Simulation summary

Sn replacing Ti (Sn_Ti) in corundum-type Ti2O3 in R-3c, No. 167 (1 in 16) was studied in r2SCAN (remark: doubtful: the average over energy may be far from the value at the Fermi level itself, and can even change the other way), where its density of electronic states g(E) within roughly 0.4 eV on either side of the Fermi level equals 0.450 states/eV per atom.
Within rVV10, trigonal SnPt3Se8 in P-3m1, No. 164 is found to have a density of electronic states g(E) within roughly 0.4 eV on either side of the Fermi level of 0.249 states/eV per atom.
Ga substituting for Zn (site 1 of 2) in La5Zn3 in P4/mmm (1 in 12) was studied in PET-MAD-S 1.6 (machine-learned potential), where its ΔE_sub equals -0.7 eV.
Within r2SCAN+rVV10, the (001) surface of NiSiO3 in C2/c (7.3 Å film) is found to have a largest atomic spin magnetic moment of 1.690 μB.
the monoclinic PdAu6In2(0 1 0) surface in C2/m, No. 12 (4.1 Å film) was studied in HSE06 (remark: doubtful: the cells may differ in a second way, such as a distortion that only some of them made, so their differences needn't come from the stated change), where its density of electronic states g(E) within roughly 0.2 eV on either side of the Fermi level equals 0.176 states/eV per atom.
Gd replacing vanadium (Gd_V) in tetragonal LaVO4 (1 in 6) was studied in PBEsol, where its lattice constant a equals 7.437 angstrom, its c-axis length equals 6.573 angstrom, its average distance from the dopant site to its 4 nearest neighbors equals 2.099 angstrom and its atomic volume change ΔΩ/Ω_0 equals 1.289 %.
Within vdW-DF3-opt2, Zn substituting for Be in BeAg2SnSe4 in I-42m (1 in 4) (remark: doubtful: it includes the strain energy of another functional's geometry) is found to have a ΔE_sub of 0.2 eV.
In substituting for Sn (site 1 of 3) in Pb4Sn3S5Se2 in Cm (1 in 9) was studied in LDA, where its calculated highest occupied to lowest unoccupied eigenvalue gap equals 0.000 eV.
Within PBEsol, hexagonal BaPt in P63/mmc, No. 194 is found to have a calculated highest occupied to lowest unoccupied eigenvalue gap of 0.000 eV.
monoclinic LiRuO3 in C2/m, No. 12 was studied in PBEsol, where its heat of formation equals -1.4 eV per atom.
Within PBEsol, Nb substituting for Ti in Hf3TiAl8 in R3m (1 in 4) is found to have a ΔE_sub of 0.2 eV.
monoclinic Hf2Sn2Ge4SO15 in Cm, No. 8 (close pair) was studied in HSE12+SOC (remark: doubtful: it includes the strain energy of another functional's geometry), where its energy of the pair relative to the two isolated defects equals -1.060 eV.